Calculations on InTeS in #14 with the Wannier-Mott model (on r²SCAN's masses and permittivity) (remark: by the Wannier-Mott model) yield a calculated exciton binding energy included in the optical gap of 0.03 eV.